Q: What does r²SCAN+rVV10 give for triclinic Ni2P2Se3S3 (space group #1)?
A: The mean Ni on-site force constant is 90 N/m, the mean P on-site force constant is 334 N/m, the mean Se on-site force constant is 136 N/m and the mean S on-site force constant is 150 N/m.

Q: What does r²SCAN+SOC give for holes in CuGeSiP3 (space group Cm) (remark: The undoped crystal's own electrons and holes change the coefficient by 10 μV/K or more up to 10²⁰ per cm³ at 300 K, up to 10²⁰ at 600 K and up to 10²⁰ at 900 K, and the second set's often at heavier doping and lower temperature too. Those values, of which some even have their sign reversed, hang on the overlap, and on giving electrons and holes the same relaxation time. r2SCAN can close a real gap. HSE06 gives these bands a gap of 0.37 eV)?
A: The largest ratio of power factor to scattering time at 300 K is 6.9 ×10¹⁰ W/(m K² s), the largest ratio of power factor to scattering time at 600 K is 13 ×10¹⁰ W/(m K² s) and the largest ratio of power factor to scattering time at 900 K is 17 ×10¹⁰ W/(m K² s).

Task: estimate the r²SCAN and r²SCAN+rVV10 result for orthorhombic Sr2ZnAsP (space group #36).
Answer: highest polar LO phonon frequency 278 cm-1

Q: What does HSE06+SOC give for hole-type charge carriers in tetragonal Cu2MgSnTe4 (space group #82)?
A: The Seebeck coefficient S at T = 300 K and doping concentration 1e+18 cm⁻³ is 439 uV/K, the Seebeck coefficient S at T = 300 K and doping concentration 1e+19 cm⁻³ is 248 uV/K, the Seebeck coefficient S at T = 300 K and doping concentration 1e+20 cm⁻³ is 95 uV/K and the Seebeck coefficient S at T = 300 K and doping concentration 1e+21 cm⁻³ is 29 uV/K.

Q: What does r²SCAN and r²SCAN+rVV10 give for orthorhombic CsSnPS4 (space group #62) (remark: has imaginary modes)?
A: The ion-clamped dielectric constant is 5.27, the refractive index is 2.30, the birefringence Δn is 0.336, the sub-bandgap reflectance is 0.155, the electronic polarizability volume is 26.5 Å³ per formula unit and the highest polar LO phonon frequency is 599 cm-1.

Q: What does r²SCAN+SOC give for negative charge carriers (e⁻) in rhombohedral potassium hexafluorobromate (space group #166) (remark: The electrons are so heavy that they may hop rather than move in bands, which the calculation assumes)?
A: The Seebeck coefficient S at T = 600 K and doping concentration 1e+18 cm⁻³ is -820 uV/K, the Seebeck coefficient S at T = 600 K and doping concentration 1e+19 cm⁻³ is -622 uV/K, the Seebeck coefficient S at T = 600 K and doping concentration 1e+20 cm⁻³ is -423 uV/K and the Seebeck coefficient S at T = 600 K and doping concentration 1e+21 cm⁻³ is -224 uV/K.

Q: What does r²SCAN+rVV10 give for rhombohedral indium monotelluride (space group #166) (temp. 300 K)?
A: The median mean free path of heat carriers is 92 nm, the κ-weighted median phonon speed is 1.5 km/s and the median phonon lifetime (heat-carrying modes) is 59 ps.

Task: estimate the HSE06+SOC result for holes in InOCl (space group Pmmn).
Answer: largest ratio of power factor to scattering time at 300 K 33 ×10¹⁰ W/(m K² s), largest ratio of power factor to scattering time at 600 K 55 ×10¹⁰ W/(m K² s) and largest ratio of power factor to scattering time at 900 K 64 ×10¹⁰ W/(m K² s)

Task: estimate the DFT (r2SCAN) result for orthorhombic tritin tetroxide (space group #55) (temp. 600 K).
Answer: median mean free path of heat carriers 13 nm, κ-weighted median phonon speed 2.3 km/s and median phonon lifetime (heat-carrying modes) 5.2 ps

Task: estimate the r²SCAN+rVV10 result for rhombohedral VBSe3 (space group #148) (temp. 600 K).
Answer: median heat-carrier speed in the least thermally conductive direction 1.6 km/s and median phonon scattering time for heat-carrying modes in the direction of poorest heat conduction 15 ps

Task: estimate the DFT (r2SCAN) result for purple plague (AuAl2) (space group Fm-3m).
Answer: nearest-neighbour bond length d(Au–Al) 2.60 angstrom

Q: What does DFT (r2SCAN) give for rhombohedral Tm6UO12 (space group #148)?
A: The square root of the per-axis mean-square displacement (MSD) of Tm at 0 K is 0.030 angstrom, the square root of the per-axis mean-square displacement (MSD) of U at 0 K is 0.024 angstrom and the square root of the per-axis mean-square displacement (MSD) of O at 0 K is 0.055 angstrom.

Q: What does DFT (r2SCAN) give for Na2U2SiO8F2 (space group I41/amd)?
A: The highest polar LO phonon frequency is 1033 cm-1.

Task: estimate the DFT (r2SCAN) result for monoclinic Pb6(Te2O6)(TeO3)2Br4 (space group #12) (remark: has imaginary modes; without LO-TO splitting).
Answer: highest phonon wavenumber at q = 0 (without LO–TO splitting) 746 cm-1

Task: estimate the HSE06+SOC result for negative charge carriers (e⁻) in rhombohedral KPt2S3 (space group #166).
Answer: Seebeck coefficient S at T = 300 K and doping concentration 1e+18 cm⁻³ -519 uV/K, Seebeck coefficient S at T = 300 K and doping concentration 1e+19 cm⁻³ -322 uV/K, Seebeck coefficient S at T = 300 K and doping concentration 1e+20 cm⁻³ -144 uV/K and Seebeck coefficient S at T = 300 K and doping concentration 1e+21 cm⁻³ -39 uV/K

Q: What does DFT (r2SCAN) give for BiMg2IrO8 (space group Cmmm) (at 600 K)?
A: The lattice heat conductivity is 5.7 W m-1 K-1, the κL (isotopically pure) is 5.8 W m-1 K-1, the lattice thermal conductivity at a crystallite size of 100 nm is 4.2 W m-1 K-1, the lattice thermal diffusivity is 1.7 mm²/s, the isochoric heat capacity per unit volume is 3.29 MJ/(m³ K) and the heat-capacity-weighted mean anharmonic linewidth relative to frequency (%) is 3.6.

Task: estimate the r²SCAN+SOC result for electrons in GeAs4Se8 (space group F-43m) (remark: The undoped crystal's own electrons and holes change the coefficient by 10 μV/K or more up to 10¹⁸ per cm³ at 600 K and up to 10¹⁹ at 900 K, and the second set's often at heavier doping and lower temperature too. Those values hang on the gap, and on giving electrons and holes the same relaxation time. r2SCAN usually makes a gap too narrow. HSE06 gives these bands a gap of 0.85 eV).
Answer: largest ratio of power factor to scattering time at 300 K 7.7 ×10¹⁰ W/(m K² s), largest ratio of power factor to scattering time at 600 K 22 ×10¹⁰ W/(m K² s) and largest ratio of power factor to scattering time at 900 K 36 ×10¹⁰ W/(m K² s)

Q: What does r²SCAN+rVV10 and HSE06 give for MnSbSe2I (space group C2/m)?
A: The ion-clamped dielectric constant is 9.20, the ε_ion is 20.8, the refractive index is 3.03, the birefringence Δn is 0.562, the sub-bandgap reflectance is 0.254 and the electronic polarizability volume is 23.6 Å³ per formula unit.

Q: What does r²SCAN+SOC give for negative charge carriers (e⁻) in cubic Ca6TiO8 (space group #225)?
A: The Seebeck coefficient S at T = 600 K and doping concentration 1e+18 cm⁻³ is -776 uV/K, the Seebeck coefficient S at T = 600 K and doping concentration 1e+19 cm⁻³ is -578 uV/K, the Seebeck coefficient S at T = 600 K and doping concentration 1e+20 cm⁻³ is -381 uV/K and the Seebeck coefficient S at T = 600 K and doping concentration 1e+21 cm⁻³ is -192 uV/K.

Task: estimate the DFT (r2SCAN) result for Na2ZnSi2O6 (space group Fdd2).
Answer: heat of formation -2.5 eV/atom

When NbN (fcc, Fm-3m) is measured, the linear thermal expansion coefficient is 10.1 10⁻⁶/K.
Q: What does DFT (r2SCAN) give for WC-type niobium nitride?
A: The average linear TEC at T = 100 K is 1.1 ppm/°C, the average linear TEC at T = 200 K is 3.2 ppm/°C, the average linear TEC at T = 300 K is 4.4 ppm/°C, the average linear TEC at T = 400 K is 5.1 ppm/°C, the average linear TEC at T = 500 K is 5.4 ppm/°C and the average linear TEC at T = 700 K is 5.7 ppm/°C.

Q: What does r²SCAN+rVV10 give for TlNdTe2 (space group R-3m)?
A: The heat of formation is -1.3 eV/atom.

Task: estimate the DFT (r2SCAN) result for Sm2(CN2)3 (space group C2/m).
Answer: nearest-neighbour bond length d(C–N) 1.21 angstrom and nearest-neighbour bond length d(Sm–N) 2.40 angstrom

Q: What does r²SCAN+rVV10 give for rhombohedral SnGeTe2 (space group #160) (temp. 300 K)?
A: The a-axis phonon thermal conductivity κph is 3.0 W m-1 K-1, the κL,b is 3.0 W m-1 K-1 and the lattice thermal conductivity κl in the c direction is 0.82 W m-1 K-1.